Computed values

Task: estimate the PBEsol result for Pb substituting for Mg in Mg2LaPd [Cmcm] (1 in 12).
Answer: N(E) within ~0.4 eV of EF 0.559 states/eV per atom

Task: estimate the PBEsol result for tetragonal scandium molybdenum silicide Sc₂MoSi₂ [P4/mbm, tetragonal].
Answer: N(E) within ~0.4 eV of EF 0.610 states/eV per atom

Q: What does TM give for vanadium on the Ta site in AlB2-type tantalum diboride (1-in-8 replacement)?
A: The N(E) within ~0.4 eV of EF is 0.323 states/eV per atom.

Task: estimate the LDA result for Ag on the Pt site in tetragonal strontium magnesium platinum silicide SrMg₂PtSi [I4mm, tetragonal] (1-in-5 replacement).
Answer: N(E) within ~0.4 eV of EF 0.426 states/eV per atom

Task: estimate the HSE06 result for UGa3 [Pm-3m].
Answer: N(E) within ~0.4 eV of EF 0.337 states/eV per atom and maximum spin magnetic moment on a single atom 2.318 μB
In the lab, it shows an ordered moment of 0.9 μB (for U, magnetically ordered state).

Q: What does WC give for Ni3Sb [Pm-3n]?
A: The N(E) within ~0.4 eV of EF is 1.232 states/eV per atom.

Q: What does PBEsol give for Hg substituting for Ga in HfTi2Ga2 [P4/mbm] (12.5% Hg) (remark: doubtful: the cells may differ in a second way, such as a distortion that only some of them made, so their differences needn't come from the stated change)?
A: The N(E) within ~0.4 eV of EF is 1.036 states/eV per atom.

Q: What does r2SCAN give for rhombohedral Sc₇CBr₁₂ [R3, rhombohedral] (remark: doubtful: a missing or small moment may come from starting with too little spin, or none)?
A: The N(E) within ~0.4 eV of EF is 0.388 states/eV per atom.

Q: What does HSE12s give for neutral Al on the Fe site in cubic intermetallic FeAl₂ [Fd-3m, cubic] (periodic cell with 24 atoms)?
A: The N(E) within ~0.4 eV of EF is 0.336 states/eV per atom.

Q: What does r2SCAN+D3(BJ) give for corundum-type vanadium(III) oxide?
A: The N(E) within ~0.4 eV of EF is 0.482 states/eV per atom, the spin polarization near the Fermi level is 99.17 % and the maximum spin magnetic moment on a single atom is 1.660 μB.
Experimentally, it has an ordered moment of 1.2 μB (for V).

Task: estimate the BEEF-vdW result for Ta substituting for Y in Y3AlO [Pm-3m] (1 in 24).
Answer: N(E) within ~0.4 eV of EF 0.596 states/eV per atom

Task: estimate the HSE06 result for Fe substituting for In in L12 Pt3In [Pm-3m] (1 in 8).
Answer: N(E) within ~0.4 eV of EF 0.432 states/eV per atom, spin polarization near the Fermi level -15.68 % and maximum spin magnetic moment on a single atom 3.875 μB

Task: estimate the HSEsol result for L10 VIr [P4/mmm, tetragonal].
Answer: N(E) within ~0.4 eV of EF 0.747 states/eV per atom

Q: What does AM05 give for hexagonal intermetallic Ba₅Bi₃ [P6₃/mcm, hexagonal]?
A: The N(E) within ~0.4 eV of EF is 0.497 states/eV per atom.

Q: What does PBEsol give for cubic copper palladium oxide Cu₄PdO₈ [F-43m, cubic]?
A: The N(E) within ~0.4 eV of EF is 0.731 states/eV per atom, the spin polarization near the Fermi level is 32.05 %, the elastic stiffness c11 is 112.2 GPa, the elastic stiffness c12 is 126.6 GPa, the elastic stiffness c44 is 27.30 GPa and the maximum zone-centre phonon frequency ω_max of the modelled cell is 581.6 cm⁻¹.

Q: What does r2SCAN+D3(BJ) give for cubic aluminum silicide Al₁₂Si [Im-3, cubic] (remark: doubtful)?
A: The N(E) within ~0.4 eV of EF is 0.404 states/eV per atom.

Q: What does v2-sregTM give for Te on the P site in monoclinic Y₆SbP₂S₃ [C2/m, monoclinic] (dopant: Te, 12.5%)?
A: The N(E) within ~0.4 eV of EF is 0.343 states/eV per atom.

Q: What does rSCAN give for a neutral vacant Ge site (site 1 of 2) in trigonal Si₃CGe₂ [P3m1, trigonal] (periodic cell with 24 atoms)?
A: The N(E) within ~0.4 eV of EF is 0.221 states/eV per atom.

Task: estimate the HSE06 result for a neutral vacant F site (site 2 of 2) in tetragonal francium potassium cadmium fluoride Fr₂KCdF₆ [I4/m, tetragonal] (periodic cell with 30 atoms) (remark: doubtful: a label or description may not fit the structure that was computed).
Answer: N(E) within ~0.4 eV of EF 0.465 states/eV per atom

Task: estimate the r2SCAN+rVV10 result for hexagonal intermetallic CaLaPt₄In₂ [P-6m2, hexagonal].
Answer: N(E) within ~0.4 eV of EF 0.404 states/eV per atom

Q: What does HSE06 give for Pd substituting for Au in WPt6Au [P4/mmm] (1 in 4)?
A: The N(E) within ~0.4 eV of EF is 0.518 states/eV per atom.

Task: estimate the vdW-DF3-opt2 result for tetragonal intermetallic Ta₃V₄Sn [P4/mmm, tetragonal].
Answer: N(E) within ~0.4 eV of EF 1.198 states/eV per atom

Q: What does r2SCAN give for a neutral vacant Zn site in orthorhombic intermetallic Pd₃CuZn [Cmcm, orthorhombic] (periodic cell with 30 atoms)?
A: The N(E) within ~0.4 eV of EF is 0.631 states/eV per atom.

Task: estimate the HSE06 result for neutral interstitial N in tetragonal strontium iridium silicide SrIr₂Si₂ [I4/mmm, tetragonal] (periodic cell with 25 atoms).
Answer: N(E) within ~0.4 eV of EF 0.239 states/eV per atom